Computed values

* intermediate in the aqueous cleavage of the Sc-N bond of Sc(OH)2(H2O)-NHSc(OH)2(H2O) (a cluster model of ScN) by H2O2 (keeping its O-O bond), 3 further explicit waters, etchant at 1 mol/L, a path on which the metal first binds the new group; at this point: with the bond whole and a new group other than water on the metal: ωB97M-V/SMD//B3LYP-D4 bond order (Wiberg) of the Sc–N linkage to the departing fragment 0.50, partial charge on the central Sc from IAO population analysis 1.36 e, charge of the departing N atom in the intrinsic atomic orbital basis -0.99 e